{"formula": "alpha-cristobalite SiO2 (101) surface carrying 4.9 × 10¹⁴ single silanols/cm²", "case": "band of the antisymmetric C-H stretch of CH3 bonded to Si (6 modes per cell) at the reacting site before the step O-SiMe3* + SiH2(NEt2)2 → O-SiH2(NEt2)* + SiMe3(NEt2) (earlier: SiMe3(NMe2) binds at O-H and loses NMe2 as HNMe2), cell covering 1.6 square nanometres", "xc": "r2SCAN+rVV10", "remark": "such values missed their lab check in r2SCAN+rVV10", "intensity-weighted harmonic frequency ΣI_iω_i/ΣI_i [cm^-1]": 3094, "anharmonic frequency (Morse estimate) [cm^-1]": 2968, "harmonic frequency with H replaced by D [cm^-1]": 2288}